First-principles data

hybrid DFT (HSE06) gives a nearest-neighbor S$_{\mathrm{Ge}}$–Bi$_{\mathrm{Ge}}$ pair in Ge (at the measured lattice, charge 0, spin 1/2, about Cs symmetry, nucleus: Bi with 3 Ge at 2.69 to 2.72 Å, part of the defect, 3.58 Å from the atom with the most spin) (remark: this charge is never the stable one; sensitive to the k-mesh; the isotropic part lacks core polarization) a ²⁰⁹Bi hyperfine coupling, principal component smallest in absolute value of 287 MHz, a second-largest-magnitude principal hyperfine constant of ²⁰⁹Bi of 307 MHz and a ²⁰⁹Bi hyperfine tensor eigenvalue largest in magnitude of 319 MHz.